Calculated properties

crystal; space group; case; method; result
CoNi12Ga2Sb; P4/mmm; -; r²SCAN; "shear modulus 89 GPa; Young's modulus 232 GPa"
AuIn15O24; C2; -; HSE; V/N 13.1 A^3/atom
Pt2Bi3; R-3; (01-15) surface; r²SCAN; γ_surf 0.64 J/m²
Pb30CsSe30Br; R-3; -; HSEsol; magnetic moment per atom 0.00 μ_B/atom
titanium niobium boride TiNbB2; Cmcm; -; r²SCAN; bulk modulus B0 215 GPa
WIr3; Pmmn; -; r²SCAN; "ρ 21.80 g/cc; energy above the convex hull of competing phases 28 meV per atom; cohesive energy Ec 7.67 eV per atom; D(EF) 0.53 per eV per atom"
lithium zinc indium telluride LiZn2InTe4; P222_1; -; HSE; theoretical minimum direct band gap 1.89 eV
titanium tantalum phosphide TiTaP2; R-3m; -; r²SCAN; V/N 16.4 A^3/atom